Crystal, Space group, Functional, Remark, Magnetization M [μB per atom]
In3SSe4, "P3m1, no. 156", r2SCAN+rVV10, the magnetic order is undecided, 0.1